- rhombohedral SrPbF6 (strontium lead fluoride) (R-3, rhombohedral): PBEsol compression modulus 46 GPa